First-principles data

BLYP gives ferroelectric sodium nitrite (remark: the highest polar mode's) a TO phonon frequency at Γ of 1282 1/cm.
r2SCAN+D4 predicts that rock-salt NaF (Fm-3m) has a TO phonon frequency at Γ of 265 1/cm. In the lab, it shows a zone-centre TO phonon of 244 cm⁻¹ (cubic).